First-principles data

According to r2SCAN+rVV10, the band of the rock of CH3 bonded to C (mixed with the rock of CH2 bonded to C and N; the 3rd highest in wavenumber of 3 such; 2 modes per cell) at the reacting site after the step N-H* + Hf(NEtMe)4 → N-Hf(NEtMe)3* + HNEtMe on α-cristobalite SiO2(101) with 4.9 NH2 per nm² (1.6 nm² cell) (remark: such values missed their lab check in r2SCAN+rVV10; one of several forms of this termination; the product may have lower forms) has an intensity-weighted band center in the harmonic approximation of 793 1/cm and a harmonic frequency with H replaced by D of 585 1/cm. According to r2SCAN on HSE06 geometries, Lu at the Hf position in orthorhombic Hf1 O2 in No. 29 (charge 0, spin 1/2, about C1 symmetry, nucleus: Hf with 7 O at 2.05 to 2.20 Å, 3.17 Å from the atom with the most spin) (remark: a lower, rearranged state exists; the defect's images may have set the spin's place; the electron may be partly the host's own; the isotropic part lacks core polarization) has a Hf-177 isotropic HFCC of -8.02 MHz and a ¹⁷⁷Hf anisotropic hyperfine parameter b (A∥ = a + 2b) of -0.22 MHz.